Computed values

According to DFT (LDA), Br2Cl2CsF2KSi (space group No. 22) (remark: doubtful: it includes the strain energy of another functional's geometry) has an energy of mixing ΔE_mix (reference states: Cs2SiF2Br2Cl2 and K2SiF2Br2Cl2, both in space group Fmmm) of 13.36 meV atom⁻¹.